With PBE0@PBE, we obtain for a freestanding sheet of ordered SnS0.5Se1.5 (space group P2_1/m) (3L) a calculated band gap of 2.1 eV. With DFT (LDA), we obtain for TiSiC2 (10-10) (space group P6_3mc) (slab thickness = 5.6 Å) an electron affinity of 4.5 eV. With DFT (LDA), we obtain for Co2AlPb2 (10-10) (space group P-3m1) (slab thickness = 10.4 Å) a work function of 4.1 eV. With DFT (LDA), we obtain for CsRbPdBiAs (space group Amm2) an energy of mixing from Cs2PdBiAs and Rb2PdBiAs in the Amm2 structure of -2.119 meV/atom. Calculations on a (100) film of CoAl6 (about 9 Å thick ({310} on the underlying cubic axes), with Ru for the outermost Al) with r²SCAN+rVV10 yield a work function of 4.7 eV. Calculations on Li8Na4Hg3Pb (space group Pm-3m) with PET-OMat-S (machine-learned potential) yield a transverse speed of sound in a polycrystal of 1.333 km/s and an elastic Debye temperature of 161.1 K. In experiments on PbS (Fm-3m), the electron affinity is 4.6 eV (300 K). Calculations on the (001) face of galena (lead sulfide) (slab thickness = 14.8 Å) with DFT (LDA) yield an electron affinity of 3.9 eV. Calculations on LaNiSi (110) (space group I4_1md) (slab thickness = 4.4 Å) with DFT-PBEsol yield a density of states within about 0.2 eV of the Fermi level of 0.863 states/eV per atom. Calculations on a neutral Li interstitial in cubic Hf3N4 (space group I-43d) (28-atom cell, N-rich) with DFT-PBEsol yield a formation energy of 4.0 eV. Calculations on the (10-10) surface of Rb2LiRhCl6 (space group P-3m1) (17.9 Å film) with BLYP yield an electron affinity of 3.3 eV. Calculations on v_Se^{0} in defect chalcopyrite cadmium gallium selenide (space group I-4) (biaxially strained by +3% in the (001) plane, cell of 35 atoms) with DFT-PBEsol yield a mean outward shift of the defect site's first shell of neighbours of -0.132 Å and a largest shift of a host atom of 0.644 Å. With B3LYP, we obtain for v_O^{0} (next to 1 Ge and 2 Sn) in ordered Sn0.5Ge0.5O2 (space group Cmmm) (periodic cell with 24 atoms) a calculated widest gap near the Fermi level of 2.794 eV and a calculated gap between filled and empty levels of 2.794 eV. Calculations on ordered Cd0.5Zn0.5Se (11-20) (space group P3m1) (slab thickness = 6.3 Å) with PBE+D3(BJ) yield an ionization energy of 5.9 eV. Calculations on the (100) surface of Ta2O5 (space group Cmmm) (9.7 Å film) with PW91 yield an ionization energy of 6.2 eV. With rigid-ion Morse (force field), we obtain for ilmenite nickel titanate (0001) (space group R-3) (slab thickness = 4.5 Å) a surface energy of 2.4 J/m². With DFT-PBE, we obtain for ordered In0.5Ga0.5As (11-20) (space group P3m1) (slab thickness = 8.4 Å) an electron affinity of 4.0 eV. With DFT-PBEsol, we obtain for InGa3AlBP6 (space group P1) (remark: doubtful) a static dielectric constant of 13. With DFT-r2SCAN, we obtain for TiMoSi2 (100) (space group Pmn2_1) (slab thickness = 3.9 Å) a calculated band gap of 0.0 eV. With PET-OMAD-S (machine-learned potential), we obtain for Ti_Pd^{0} (next to 2 Pd, 8 Si and 4 W) in TiWPd2Si4 (space group P4/mmm) (relative to the pure elements, supercell of 32 atoms) a formation energy of 0.6 eV. Calculations on ordered Cs0.75Rb0.25H (space group Pm-3m) with DFT-PBE (remark: doubtful: it includes the strain energy of another functional's geometry) yield an energy of mixing from RbH and CsH in the Fm-3m structure of 7.310 meV/atom. In experiments on SiO2 (P41212), the formation enthalpy is -909.5 kJ/mol (α-cristobalite, 298 K). With DFT (LDA), we obtain for alpha-cristobalite SiO2 (space group P41212) a formation energy of -3.1 eV per atom. With DFT-PBEsol, we obtain for the (010) surface of In5Sn (space group C2/m) (3.4 Å film) a density of states within about 0.2 eV of the Fermi level of 0.585 states/eV per atom. With DFT-PBEsol, we obtain for silicon-I (110) (3.8-Å-thick slab passivated with hydrogen) an ionization energy of 5.1 eV. Calculations on ScInSi2O7 (space group C2) with DFT-PBE yield a density of 4.078 g/cm³, a mean distance to the nearest neighbour of 1.729 Å, a lattice constant a of 6.649 Å, a lattice constant b of 8.672 Å, a lattice constant c of 4.751 Å and a β of the conventional cell of 102.9 °.